DFT results

According to PBEsol, the (11-20) surface of trigonal LaLuO3 (lanthanum lutetium oxide) [P3m1] (thickness t = 5.6 Å) has a surface energy of 1.27 J/m².
At the HISS level, the neutral C vacancy (next to 3 Nb and 3 Ti) in rhombohedral Al2C3Nb2Ti3 [R-3m] (40-atom supercell) shows a density of states within about 0.4 eV of the Fermi level of 0.286 states/eV per atom.
According to r2SCAN, the (001) surface of BaSO4 [Pnma] (3.6 Å film) has an ionization energy of 6.67 eV.
According to HSE06, the (1 0 0) surface of orthorhombic Ni3V2 [Cmcm] (thickness t = 6.3 Å) (remark: doubtful) has a work function of 4.09 eV.
According to PBEsol, vanadium incorporated on the Al sublattice in elpasolite AlF6NaRb2 (1 of 4 replaced) has a net spin moment of the cell of 2 μB and a largest spin moment on one atom of 1.798 μB.
According to LDA, a thin film exposing the (11-20) face of Ni2P2Ta (with a thickness of about 15 Å, orientation given in the ordered crystal's own axes) has a work function of 5.04 eV.
At the HSEsol+SOC level, the (11-20) surface of rhombohedral As3Ga3InP [R3m] (thickness t = 8.1 Å) shows a calculated smallest direct gap of 1.870 eV.
According to r2SCAN, the (1 1 0) surface of cubic AgCuInY [F-43m] (thickness t = 4.8 Å) has a work function of 3.62 eV.